DFT results

When H_O in a-InGaZnO$_4$ (cooling rate 270 K/ps) (mean over 3 sites with 2 In + 1 Ga + 1 Zn around the site) is calculated with HSE06 (remark: a learned potential made the glass; not checked against measurements; in r2SCAN it would probably ionise first at some sites), the E$_a$,min of the single hop from H on metal to hydroxyl, q = +1 is 1.12 eV and the easiest single-hop barrier for hydrogen migration among the metal cations, charge state +1 is 1.81 eV.
When an O vacancy holding two H in amorphous In-Ga oxide (In:Ga = 1:1) (mean over sites) is calculated with HSE06 (remark: a learned potential made the glass; not checked against measurements; a larger cell would probably lower r2SCAN's barrier at some sites), the lowest activation energy E$_a$ for forming H$_2$ from two metal–hydrogen bonds in one step (charge 0) is 1.48 eV.